Ba₂CuO₃ (space group Cmcm, orthorhombic) / r2SCAN+U / bulk modulus: 89 GPa
InS₂Ta (space group P6̄m2, hexagonal) / DFT (r2SCAN) / bulk modulus: 57 GPa
IrRe (space group P6̄m2, hexagonal) / DFT (r2SCAN) / bulk modulus: 398 GPa
AlIr₅O₂₄V₆ (space group C2/m, monoclinic) / r2SCAN+U / bulk modulus: 113 GPa